adsorbed AlBr(N(CH₃)₂)3 on the aluminum-terminated (110) surface of Al₃Ta was studied in r2SCAN+rVV10//rev-vdW-DF2 (remark: the same calculation in rev-vdW-DF2 missed its lab check), where its formation energy referenced to solid Al and gas-phase HBr, CH₄, NH₃ and H₂ equals 1.22 eV. The reaction MoO2Cl2 → MoO2Cl* + Cl* at a full inhibitor layer of butanethiol (bound by BuSH → C4H9* + S* + ½ H2; 2.7 per nm²) on bare W(110) (1.48 nm² cell) was studied in optB88-vdW//r2SCAN+rVV10 (remark: not checked against measurements; the inhibitors move aside, over an unknown barrier; the top may be a constrained point on the way into the layer), where its ΔE‡ relative to the separated reactants equals -0.08 eV.